First-principles data

Crystal, Space group, System, Method, Remark, Mean density of states in a window of roughly ±0.2 eV centred on E_F [states/eV per atom]
Zr5TiZn6(010) surface, Cmmm, film thickness 6.9 Å, r²SCAN, doubtful, 0.859